Task: estimate the r2SCAN result for crystalline HfTiN2/amorphous HfO2 (remark: a learned potential made the glass; this method failed its lab check).
Answer: effective work function of the metal on the dielectric 3.535 eV

Q: What does r2SCAN give for crystalline MoVC2/amorphous HfO2, interfacial oxygen 4.5 nm⁻² (remark: a learned potential made the glass; this method failed its lab check)?
A: The effective work function of the metal on the dielectric is 4.414 eV.